DFT results

formula, space group, system, functional, remark, result
P1 Rh1 Ta1, Pnma, "(010) surface plane, slab thickness = 3.7 Å", r²SCAN+SOC, doubtful: it includes the strain energy of another functional's geometry, γ_surf 2.12 J/m²
Cu3 Hg4 Pt1, Pmmm, -, r²SCAN+SOC, -, density of states N(E) averaged over approximately E_F ± 0.4 eV 0.289 states/eV per atom
Ge6 Ta2 W1, C222, "(001) surface plane, slab thickness = 20.1 Å", HSE, -, E_vac − E_F 4.33 eV
Mn3 Na1 O6, C2/m, -, r²SCAN, "doubtful: the run may have ended in a false, metastable or unconverged electronic or spin state", cell parameter a 4.896 Å; lattice parameter b 8.474 Å; c-axis length 5.880 Å